DFT results

Formula & System & Theory & Remark & Result \\
\hline
reaction Pt(CH3)3(Cp)* + O* → Pt(CH3)3* + cyclo[CH(O)CHCHCHCH]* on Pt(111) & - & RPBE//rev-vdW-DF2 & this method puts whole depositions too far uphill & reaction energy (each species adsorbed separately) -1.72 eV \\
reaction CN* → C* + N* on Ir(211) precovered with 3.7 CHC per nm² & 1.09 nm² of surface per periodic cell & optB88-vdW//rev-vdW-DF2 & not checked against measurements; the search may have missed a lower arrangement of the layer & reaction energy (each species adsorbed separately) 0.71 eV \\
clean Cu(100) & reaction CoCp(CO)2 → Co(C5H5)(CO)* + CO* (dissociative adsorption), cell cross-section 1.01 nm² parallel to the surface & RPBE//r2SCAN+rVV10 & not checked against measurements & reaction energy (from the separated reactants to the product) 0.30 eV \\
cyclo[C(C(CH)(CH₃))CHCHC(CH₃)(O)CHCH](ads) + O(ads) → cyclo[C(C(CH)(CH₃))CCHC(CH₃)(O)CHCH](ads) + OH(ads) on Ru(101̄1) & - & rev-vdW-DF2 & not checked against measurements & reaction energy (each species adsorbed separately) 0.21 eV \\
H abstraction from adsorbed BHOC(CH₃)(CHC(CH₃)(O)), giving BOC(CH₃)(CHC(CH₃)(O))* + H*, on Rh(100) & - & rev-vdW-DF2 & not checked against measurements; a bond is so stretched that an adsorbate may be little more than its pieces & reaction energy (each species adsorbed separately) -0.86 eV \\
the reaction CHC(CH)O* → CHCO* + CH* on Al/Ru-terminated RuAl(110) & - & optB88-vdW//rev-vdW-DF2 & not checked against measurements & reaction energy (each species adsorbed separately) -0.62 eV \\
reaction ScCp2Cl* → Sc(cyclo[CCHCHCHCH])CpCl* + H* on Sc/Si-terminated ScSi(010) (axes c < a < b) & - & optB88-vdW//rev-vdW-DF2 & this method puts whole depositions too far uphill & reaction energy (each species adsorbed separately) -0.59 eV \\
HfSiO₄ with an amorphous structure & reaction Si-O + H2S → Si-SH + H-O of one molecule with one Si-O bond, lowest located in a site search for this bond type & r2SCAN+rVV10 & this method missed its lab check on reaction energies; a learned potential made the glass; the search is unsure in glasses with a metal; the attacked bond doesn't fully break & reaction energy (from the free gas and the empty glass, negative if favourable) -0.25 eV \\
reaction AlH* → Al* + H* on Al/Cu-terminated θ-CuAl2(101) & - & optB88-vdW//rev-vdW-DF2 & this method puts whole depositions too far uphill & reaction energy (each species adsorbed separately) -0.25 eV \\
SiHCl₃* dissociation into SiCl₃* and H* on Si-terminated Mo₃Si(110) with 11.8 preadsorbed N atoms per nm² & 1.35 nm² of surface per periodic cell & rev-vdW-DF2 & not checked against measurements; the surface itself rearranges; the layer rearranges into a lower form than its reference; the layer rearranges into a higher form than its reference, and a lower one may exist; the layer has a lower arrangement that the search missed; may include a further rebuilding of the surface & reaction energy (each species adsorbed separately) -1.42 eV \\
LaAlO₃ with an amorphous structure & reaction La-O + H2 → La-H + H-O of one molecule with one La-O bond, avg. over 3 typical bond sites & r2SCAN+rVV10 & this method missed its lab check on reaction energies; a learned potential made the glass; the search is unsure in glasses with a metal; at some sites the attacked bond doesn't fully break; at some sites it includes a lasting rearrangement of the glass & reaction energy (from the free gas and the empty glass, negative if favourable) 1.48 eV \\
amorphous SiO2 with 1.4 free OH per nm² & etch step (*O)2SiF2 + Cl2(g) → (*O)SiClF2 + *OCl (Cl2 breaking the Si-O back bond; once the site has reacted with 1 HF), at the Si that starts bonded to F at 1.58, F at 1.58, O at 1.59 and O at 1.61 Å, whose 1.61 Å bond breaks, 1.45 nm² cell & rev-vdW-DF2//r2SCAN+rVV10 & not checked against measurements; one patch of a glass that a learned potential made; one site of one small amorphous model; other bonds change too; the surface is metastable, as it has a lower form & reaction energy (from the separated reactants to the product) 0.46 eV \\
CH₂CHCH₂* → CH₂CHCH* + H* on the Al-terminated Ni₂Al₃(101̄1) surface & - & RPBE//rev-vdW-DF2 & not checked against measurements & reaction energy (each species adsorbed separately) 0.14 eV \\
cleavage of adsorbed CH₃ to adsorbed CH₂ plus adsorbed H on Co/Si-terminated CoSi(100) precovered to 6.8 CH₃ per nm² & 1.17 nm² of surface per periodic cell & optB88-vdW//rev-vdW-DF2 & not checked against measurements; the layer rearranges into a higher form than its reference, and a lower one may exist & reaction energy (each species adsorbed separately) 0.37 eV \\
dissociation of adsorbed Mo(NH)(PF₃) into adsorbed MoN(PF₃) and H on Mo/N-terminated β-Mo₂N(001) & - & RPBE//rev-vdW-DF2 & this method puts whole depositions too far uphill; a ligand is bound by another atom than usual & reaction energy (each species adsorbed separately) 0.14 eV \\
phosphosilicate glass with one P to eight Si (modelled as Si32P4O74) & reaction P-O + H2S → P-SH + H-O of one molecule with one P-O bond, lowest found in a search over such bonds & rev-vdW-DF2 on r2SCAN+rVV10 geometries & the same calculation in r2SCAN+rVV10 missed its lab check on reaction energies; the glass is a bond-switching model & reaction energy (from the free gas and the empty glass, negative if favourable) -0.18 eV \\
the reaction Si2H6* → 2 SiH3* on Si-terminated MnP-type RhSi(011) (axes b < a < c) precovered with 4.4 PF3 per nm² & 1.58 nm² cell & RPBE//rev-vdW-DF2 & not checked against measurements; an adsorbed state may be short-lived & reaction energy (each species adsorbed separately) 0.61 eV \\
(0001) surface of β-Si₃N₄ covered with 6.0 F/nm² and 6.0 NH/nm² & etch step (*N)2SiF2 + Cl(g) → (*N)SiClF2 + *N• (Cl• breaking the Si-N back bond, from the Si side; once the site has reacted with 1 HF; the site also has a dative bond to *NH2), simulation cell with a 1.50 nm² cross-section parallel to the surface & HSE06-D3(BJ)//r2SCAN+rVV10 with a ωB97M-V cluster correction & not checked against measurements; other bonds change too; without the halogen atom's spin-orbit coupling & reaction energy (from the separated reactants to the product) -0.45 eV \\
PH₂* → PH* + H* on the Al-terminated NiAl(100) surface & - & RPBE//rev-vdW-DF2 & not checked against measurements & reaction energy (each species adsorbed separately) -0.79 eV \\
the reaction Hf(NH2)Cp2* → Hf(NH2)(Cp)* + (Cp)* on Hf/N-terminated HfN(100) & - & RPBE//rev-vdW-DF2 & this method puts whole depositions too far uphill & reaction energy (each species adsorbed separately) -0.74 eV \\
bond-breaking step AlH₂(CH₃)* → AlH₂* + CH₃* on η2-CuAl(001) (b < c < a) terminated in Al/Cu & - & optB88-vdW//rev-vdW-DF2 & this method puts whole depositions too far uphill & reaction energy (each species adsorbed separately) 0.12 eV \\
hydroxylated monoclinic ZrO2(-111), with 4.5 bridging OH per nm² & reaction O-H* + Si2Cl6 → O-Si(SiCl3)Cl2* + HCl (first ligand exchange; SiCl3 = trichlorosilyl), 1.33 nm² cell & rev-vdW-DF2//r2SCAN+rVV10 & not checked against measurements & reaction energy (from the separated reactants to the separated products) -1.11 eV; reaction energy (from the separated reactants to the separated products, at the best site found) -1.26 eV \\
bare tetragonal SrTiO3(001), TiO2-ended & etch step *TiF3 + HF(g) → *TiF3-F + H (on 1 O), where F is shared with Ti, Sr and Sr (HF splitting its H-F bond; once the site has reacted with 3 HF), 1.21 nm² cell & RPBE//r2SCAN+rVV10 & not checked against measurements; other bonds change too; the product isn't quite the equation's & reaction energy (from the separated reactants to the product) -1.01 eV \\
the reaction Si2H6* → 2 SiH3* on Si-terminated PtSi(011) (axes b < a < c) precovered with 6.3 Cl per nm² & 1.58 nm² cell & r2SCAN+rVV10//rev-vdW-DF2 & not checked against measurements; the surface itself rearranges & reaction energy (each species adsorbed separately) -0.48 eV \\
cyclo[CH₂CH₂CH₂CH₂CH₂CH]* ⟶ cyclo[CH₂CH₂CH₂CH₂CHCH]* + H* on Mo₅Si₃(110) with Si termination & - & rev-vdW-DF2 & not checked against measurements & reaction energy (each species adsorbed separately) -0.43 eV \\
reaction Ti(CH3NCH2)(N(CH3)2)3* → Ti(N(CH3)2)3* + CH3NCH2* on Si/Ti-terminated C54-TiSi2(131) (axes a < b < c) & - & optB88-vdW//rev-vdW-DF2 & this method puts whole depositions too far uphill & reaction energy (each species adsorbed separately) -1.25 eV \\
reaction cyclo[CH(Si)CHCHCHCH]* → (Cp)* + Si* on Co/Si-terminated CoSi2(110) & - & optB88-vdW//rev-vdW-DF2 & not checked against measurements & reaction energy (each species adsorbed separately) -0.14 eV \\
clean GaAs(001)-c(4×4)β & reaction AsH2C(CH3)3(g) → AsHC(CH3)3* + H* (dissociative adsorption) at the two atoms of one dimer (bare As and bare As), the dimer is the middle one of its block, 1.28 nm² cell & rev-vdW-DF2//r2SCAN+rVV10 & not checked against measurements; other bonds change too & reaction energy (from the separated reactants to the product) 0.46 eV \\
splitting of adsorbed SiHBr into adsorbed SiBr and one hydrogen adatom on the silicon-terminated (210) face of HfSi (axis lengths b < c < a) & - & rev-vdW-DF2 & not checked against measurements & reaction energy (each species adsorbed separately) 0.21 eV \\
otherwise unpassivated GaAs(110) surface & reaction CH3* + H* → CH4(g) (recombinative desorption) at two bonded surface atoms (Al-CH3 and As-H), cell cross-section 1.35 nm² parallel to the surface & rev-vdW-DF2//r2SCAN+rVV10 & not checked against measurements & reaction energy (to the separated products) 0.00 eV; reaction energy (to the adsorbed products, before desorption) -0.15 eV; desorption energy of the gaseous product 0.15 eV \\
WCl₆(ads) → WCl₅(ads) + Cl(ads) on WSi₂(112) (tetragonal, Si termination, W precoverage 18.5 nm⁻²) & 1.24 nm² of surface per periodic cell & r2SCAN+rVV10//rev-vdW-DF2 & this method puts whole depositions too far uphill; an adsorbed state may be short-lived; it may split as it lands; the layer is metastable & reaction energy (each species adsorbed separately) -4.95 eV \\
amorphous SiOₓ with x = 1.5 (modelled as Si44O66) & reaction Si-Si + HCl → Si-Cl + H-Si of one molecule with one Si-Si bond, at one 2.42 Å bond picked for a low product, with the attacked Si bonded to 2 O and 2 Si, and the leaving Si to 2 O and 2 Si at angles of 102°, 111° and 117° to the bond & r2SCAN on r2SCAN+rVV10 geometries & the same calculation in r2SCAN+rVV10 missed its lab check on reaction energies; the glass is a bond-switching model & reaction energy (from the free gas and the empty glass, negative if favourable) -0.88 eV \\